Computed values

Zn3PI3 (Pm) by r2SCAN+rVV10 -> ε(0) 8.8
cesium lithium hafnium telluride (Cs2Li2HfTe4) (C2/m) by r²SCAN -> ε(0) 21.7
thallium bismuth oxide (TlBiO2) (C2/c) by r²SCAN -> ε(0) 14.6
Ca3In2N4 (Pnnm) by r²SCAN -> ε(0) 39.3
gamma-MgH2 by r²SCAN -> ε(0) 9.9
YP5O14 (C2/c) by r²SCAN -> ε(0) 5.8
CsSbF6 (R-3) by r²SCAN -> ε(0) 4.7
LiNbPtZn intermetallic (F-43m) by r²SCAN -> ε(0) 35.0
CsScO2 (R3m) by GGA-PBEsol -> ε(0) 25.3
NbOCl3 (P-421m) by r2SCAN+D4 -> ε(0) 6.4
Na3Lu2(PO4)3 (C2/c) by r²SCAN -> ε(0) 8.5
LiMgBN2 (I-4m2) by HSE -> ε(0) 5.3
UV2O8 (Pnma) by r2SCAN+rVV10 -> ε(0) 12.3
lutetium niobium oxide (LuNbO4) (I41/amd) by r²SCAN -> ε(0) 15.2 [expt.: LuNbO4 (C2/c): static permittivity 17.4 (ceramic, microwave frequency (GHz))]
LiCdBO3 (P-6) by r²SCAN -> ε(0) 7.2
barium oxide (BaO) (P4/nmm) by r²SCAN -> ε(0) 17.6 [expt.: BaO (Fm-3m): static permittivity 34 (298 K)]
KUO2(BO3) (P1) by r2SCAN+rVV10 -> ε(0) 8.6
barium calcium titanium oxide (BaCaTi2O6) (R3) by r²SCAN -> ε(0) 59.3
barium lanthanum magnesium oxide (BaLa2MgO5) (I4/mcm) by r²SCAN -> ε(0) 31.5
Sb2SiO5 (C2/c) by GGA-PBEsol -> ε(0) 29.1
sodium oxide (Na2O2) (Immm) by r2SCAN+rVV10 -> ε(0) 4.5
lithium aluminum molybdenum oxide (LiAlMo2O8) (P2) by r²SCAN -> ε(0) 18.3
cubic Lu2Ge2O7 by r²SCAN -> ε(0) 18.4
Cs2Cd(SeO3)2 (R-3m) by HSE -> ε(0) 8.3
indium sulfide (InS) (Pnnm) by r²SCAN -> ε(0) 13.6
Na2(BF4)F (I41/amd) by r2SCAN+rVV10 -> ε(0) 3.8
yttrium copper telluride (YCuTe2) (P3m1) by r2SCAN+rVV10 -> ε(0) 16.6
NbMoO5Cl (Pm) by r2SCAN+rVV10 -> ε(0) 12.8
lithium lanthanum sulfide (LiLaS2) (R-3m) by r2SCAN+rVV10 -> ε(0) 22.2
lithium bismuth bromide (Li3BiBr6) (P31m) by r²SCAN -> ε(0) 6.9
BiSb3O6 (P-1) by r2SCAN+rVV10 -> ε(0) 45.1
parapierrotite (TlSb5S8) by r2SCAN+rVV10 -> ε(0) 41.2